Simulation summary

| formula | space group | method | result |
|---|---|---|---|
| Cu2 Se3 Ti1 | No. 11 | r²SCAN + SOC | spin splitting of the valence band 0.00 meV; coefficient α of the SOC-induced valence-band spin splitting 0.00 eV Å; conduction band spin-splitting energy 0.00 meV; SOC-induced spin-splitting parameter α (conduction band) 0.00 eV Å |
| FrPt2Se3 | R-3m | r²SCAN + SOC | spin splitting of the valence band 0.00 meV; coefficient α of the SOC-induced valence-band spin splitting 0.00 eV Å; conduction band spin-splitting energy 0.00 meV; SOC-induced spin-splitting parameter α (conduction band) 0.00 eV Å |
| Br4 Cs1 O1 V1 | No. 5 | r²SCAN + SOC | spin splitting of the valence band 3 meV; conduction band spin-splitting energy 0.00 meV |
| C8H18N12 | No. 2 | r²SCAN + SOC | spin splitting of the valence band 0.00 meV; coefficient α of the SOC-induced valence-band spin splitting 0.00 eV Å; conduction band spin-splitting energy 0.00 meV; SOC-induced spin-splitting parameter α (conduction band) 0.00 eV Å |
| C16H16N2O2S2 | C2/c | r²SCAN + SOC | spin splitting of the valence band 0.00 meV; coefficient α of the SOC-induced valence-band spin splitting 0.00 eV Å; conduction band spin-splitting energy 0.00 meV; SOC-induced spin-splitting parameter α (conduction band) 0.00 eV Å |
| Cs1 Cu1 Hg1 S2 | No. 13 | r²SCAN + SOC | spin splitting of the valence band 0.00 meV; coefficient α of the SOC-induced valence-band spin splitting 0.00 eV Å; conduction band spin-splitting energy 0.00 meV; SOC-induced spin-splitting parameter α (conduction band) 0.00 eV Å |
| Cl6 Na1 Pt1 Rb1 | No. 149 | r²SCAN + SOC | spin splitting of the valence band 78 meV; conduction band spin-splitting energy 7 meV |
| Ba1 Bi1 I1 O2 | No. 63 | r²SCAN + SOC | spin splitting of the valence band 0.00 meV; coefficient α of the SOC-induced valence-band spin splitting 0.00 eV Å; conduction band spin-splitting energy 0.00 meV; SOC-induced spin-splitting parameter α (conduction band) 0.00 eV Å |
| Au1 Cl5 Cs6 | No. 12 | r²SCAN + SOC | spin splitting of the valence band 0.00 meV; coefficient α of the SOC-induced valence-band spin splitting 0.00 eV Å; conduction band spin-splitting energy 0.00 meV; SOC-induced spin-splitting parameter α (conduction band) 0.00 eV Å |
| K2LiRhH6 | P-3m1 | r²SCAN + SOC | spin splitting of the valence band 0.00 meV; coefficient α of the SOC-induced valence-band spin splitting 0.00 eV Å; conduction band spin-splitting energy 0.00 meV; SOC-induced spin-splitting parameter α (conduction band) 0.00 eV Å |
| Rb5 Te3 | No. 87 | r²SCAN + SOC | spin splitting of the valence band 0.00 meV; coefficient α of the SOC-induced valence-band spin splitting 0.00 eV Å; conduction band spin-splitting energy 0.00 meV; SOC-induced spin-splitting parameter α (conduction band) 0.00 eV Å |
| Ca1 Hf2 O8 W1 | No. 65 | r²SCAN + SOC | spin splitting of the valence band 0.00 meV; coefficient α of the SOC-induced valence-band spin splitting 0.00 eV Å; conduction band spin-splitting energy 0.00 meV; SOC-induced spin-splitting parameter α (conduction band) 0.00 eV Å |
| Li3AsO4·8H2O | No. 1 | r²SCAN + SOC | spin splitting of the valence band 0.00 meV; conduction band spin-splitting energy 0.00 meV |
| Pd1 Pt1 S2 | No. 53 | r²SCAN + SOC | spin splitting of the valence band 0.00 meV; coefficient α of the SOC-induced valence-band spin splitting 0.00 eV Å; conduction band spin-splitting energy 0.00 meV; SOC-induced spin-splitting parameter α (conduction band) 0.00 eV Å |
| O6 Rh1 Sr2 Ta1 | No. 87 | r²SCAN + SOC | spin splitting of the valence band 0.00 meV; coefficient α of the SOC-induced valence-band spin splitting 0.00 eV Å; conduction band spin-splitting energy 0.00 meV; SOC-induced spin-splitting parameter α (conduction band) 0.00 eV Å |
| LaCu(SO4)2 | P-3m1 | r²SCAN + SOC | spin splitting of the valence band 0.00 meV; coefficient α of the SOC-induced valence-band spin splitting 0.00 eV Å; conduction band spin-splitting energy 0.00 meV; SOC-induced spin-splitting parameter α (conduction band) 0.00 eV Å |